Computed values

Within r²SCAN, Zr4Al3C5Bi2 [R3m, No. 160] is found to have a density of 6.89 g/cm^3, an energy relative to competing phases of 17 meV per atom, a cohesive energy (E_coh) of 6.07 eV per atom and a DOS at the Fermi level of 0.15 per eV per atom.
Within r²SCAN, MnFe3As4 [Pm] is found to have a density of 7.37 g/cm^3, an energy relative to competing phases of 38 meV per atom, a cohesive energy (E_coh) of 3.74 eV per atom and a DOS at the Fermi level of 0.29 per eV per atom.